DFT results

crystal & space group & method & elastic constant C44 [GPa] & polycrystalline Poisson's ratio ν (Hill average) & polycrystalline P-wave velocity [km/s] & speed of sound (shear waves, polycrystal) [km/s] & Debye temperature derived from elastic moduli [K] \\
\hline
Al2AgCo & Fm-3m & GGA-PBEsol & 81.57 & 0.357 & 5.574 & 2.630 & 370.0 \\